Crystal  Symmetry  System  Functional  Result
Ir2Pd3  #71  -  PET-OMat-S (machine-learned potential)  lowest optical phonon at the zone centre (negative if imaginary) 87.22 cm⁻¹
marcasite-type RuTe2  Pnnm  (100) surface, 8.0 Å film  PBE  mean distance to the nearest neighbour 2.575 Å; distance between the film's outermost nuclei 7.648 Å; shortest distance between two atoms 2.532 Å